Simulation summary

## K3Cu8S8 [C2/m]
r2SCAN+rVV10 results
density: 3.96 g/cc
E_hull (compound itself excluded from the hull): 34 meV per atom
atomization energy per atom: 3.76 eV/atom
electronic density of states at the Fermi level N(E_F): 0.63 per eV per atom

## TiCu2O3 [C2/m, monoclinic]
hybrid DFT (HSE06) results
calculated E_gap: 2.62 eV

## potassium hexachloromanganate(II) [Im-3m, cubic]
r2SCAN+U+rVV10 results
volume: 30.9 Å³ per atom

## Ta3Ni [Pm-3n]
DFT-PBE results
volume: 16.5 Å³ per atom

## LiGe2N3 [Cmc21, orthorhombic]
DD-r2SCANH with spin-orbit coupling results
smallest vertical gap relative to the band gap E_g, both from DD-r2SCANH: 0.00 eV

## Sn3PO4Br3 [R3, rhombohedral]
r2SCAN+rVV10 results
bulk modulus B_0: 18 GPa

## PtMnAs [F-43m, cubic]
DFT (r2SCAN) results
maximum atomic magnetic moment μ_max: 4.02 Bohr magnetons
volume magnetization μ_0M: 0.89 T
Fermi-level spin polarization magnitude: 51 %
FM stabilisation energy against the most favourable competing order: 108.2 meV per magnetic atom

## Ir3Rh3Sc2B [R3m, rhombohedral]
DFT (r2SCAN) results
E_form: -0.82 eV/atom

## W2HI2Br3 [Ama2, orthorhombic]
r2SCAN+U+rVV10 results
volume: 32.2 Å³ per atom

## ReSm3C [Pmmm, orthorhombic]
PBEsol with Hubbard-I f levels results
calculated E_g in the Hubbard-I limit (zero or 4f-level-limited): 0.0 eV

## CoKIO6 [P312, trigonal]
PBE+U, of the electrons alone, at long wavelengths results
index of refraction (n): 2.142
birefringence: 0.782

## Cd4SrRb [Imm2, orthorhombic]
DFT (r2SCAN) results
calculated E_gap: 0.00 eV